Compound & Symmetry & System & Theory & Remark & Result \\
\hline
methyl-functionalized amorphous SiO2 (model of SiOCH) with 2.8 Si-CH3/nm² and 1.4 OH/nm² & - & bis(ethylcyclopentadienyl)ruthenium adsorbed on a full inhibitor layer of butyl(dimethylamino)dimethylsilane (bound by SiMe2(nBu)(NMe2) + H* → SiC6H15* + C2H7N; 0.7 per nm²), 1.45 nm² supercell, gas pressure 10 Pa & transition-state theory on optB88-vdW//r2SCAN+rVV10 & not checked against measurements; one patch of a glass that a learned potential made; the slab may have a lower form; with estimated vibrations & log10 of the equilibrium fractional coverage by the intact molecule, ignoring reactions (250 °C) -6.5 \\
amorphous InGaZnO4 (cooled at 3 K/ps) & - & O atom (bonded to 1 In, 2 Ga and 1 Zn; 3.19 Å from the defect) at an O vacancy holding one H (charge +1; as H on metal; the missing O was bonded to 2 Ga and 2 Zn; nearest metals Zn at 1.6 Å, Zn at 2.2 Å, Ga at 2.3 Å, Ga at 2.6 Å and Ga at 3.5 Å) & HSE06 on r2SCAN geometries & such values missed their lab check; a learned potential made the glass & quadrupole coupling C_Q of ¹⁷O -1.80 MHz \\
monoclinic hafnium oxide & P21/c, #14 & F in an interstitial position next to F substituting for O (F_i–F_O), charge +1, spin 1/2, on the O site with 3 Hf at a mean 2.08 Å, about C1 symmetry, nucleus: F with 3 Hf at 2.15 to 2.43 Å and 1 F at 2.29 Å, part of the defect, 3.69 Å from the atom with the most spin & DD-PBE0 on HSE06 geometries & a lower, rearranged state exists & isotropic ¹⁹F hyperfine coupling a -1.08 MHz; axial ¹⁹F hyperfine coupling b (A∥ = a + 2b) 1.66 MHz; net spin on the atom (in its Voronoi cell) 0.001 electrons \\